DFT results

[HSE06+D4] ordered Mg₀.₆Zn₀.₄O (#12), (100) facet, film 8.6 angstroms in thickness: conduction band minimum below the vacuum level = 4.9 eV
[r2SCAN+D3(BJ)-ATM] Ba2 O9 Sr1 Ti3 (#6), neutral O vacancy (site 1 of 9), 30-atom simulation cell (remark: doubtful: the moment doesn't fit the electron count, so bands are partly filled on this k-mesh): total spin magnetic moment of the cell = 1.647 μB, maximum spin magnetic moment on a single atom = 0.201 μB
[GGA-PBEsol] rutile germanium dioxide (#136), neutral Ge vacancy, 24-atom supercell, O-rich conditions (remark: doubtful): ΔEf = 6.4 eV
[PW91] Li2 Mg1 Pb1 (#225), neutral Li vacancy, 32-atom simulation cell (remark: doubtful): DOS within ~0.4 eV of EF = 0.253 states/eV per atom